First-principles data

intermetallic MgZr2 (R-3m); r2SCAN; median phonon energy weighted by contribution to the resistivity at 77 K 9.8 meV
Ba2TiO4 (I4/mmm); HSE06; clamped-ion dielectric permittivity ε(∞) 4.40; optical refractive index 2.10; refractive index anisotropy (Δn) 0.034; R (below Eg) 0.126; clamped-ion polarisability 13.6 Å³ per formula unit [expt.: Ba2TiO4 (P21/c): refractive index = 1.891 (at 589 nm, least principal value)]
ZnInGeAs3 (Cm); r2SCAN+rVV10 (remark: may be too low, without LO-TO splitting); phonon cutoff frequency 281 1/cm
rock-salt LaAs (Fm-3m); r2SCAN+rVV10; La RMS displacement per axis at 0 K 0.035 Å; As RMS displacement per axis at 0 K 0.042 Å
manganese tantalum molybdenum oxide (MnTaMoO6) (P42nm); r2SCAN+U and HSE06 (remark: signs depend on the cell's orientation); e15 coefficient 0.89 C/m²; e31 coefficient -0.54 C/m²; e33 coefficient 0.42 C/m²
monoclinic ZrO2; r2SCAN; slope of the VB edge energy vs. temperature at T = 300 K in a fixed cell 0.33 meV/K; zero-point renormalization of the valence band maximum at fixed lattice parameters 269 meV; VBM renormalization at 300 K without thermal expansion 320 meV
Mn2Si(P2O7)2 (C2/c), calculated at 300 K; r2SCAN+U; phonon thermal conductivity along the a axis 2.3 W m-1 K-1; lattice thermal conductivity along the b axis 2.0 W m-1 K-1; lattice thermal conductivity along the c axis 2.4 W m-1 K-1
nickel titanium oxide (NiTiO3) (R3c), calculated at 300 K; r2SCAN+U; phonon thermal conductivity along the a axis 13 W m-1 K-1; lattice thermal conductivity along the b axis 13 W m-1 K-1; lattice thermal conductivity along the c axis 13 W m-1 K-1